formula & space group & case & theory & remark & calculated band gap [eV] & expt. \\
\hline
CaPbZr$_2$O$_6$ & Pmm2 & - & HSE06@PBE & - & 4.6 & - \\
Pb2GeSiO8 & Pmmm & on the lattice of Sn2GeSiO8 & DFT (PBE) & doubtful: the gap is so narrow that the bands may be crossed or inverted & 0.1 & - \\
1T-NbSe2 & P-3m1 & -3% biaxial strain in the (0001) plane, other dimensions held & rev-vdW-DF2 & - & 0.0 & unstrained NbSe2 (P63/mmc): band gap = 0 eV (a metal, no gap) \\
YInGa$_2$O$_6$ & P-3m1 & - & hybrid DFT (HSE06) & - & 3.6 & - \\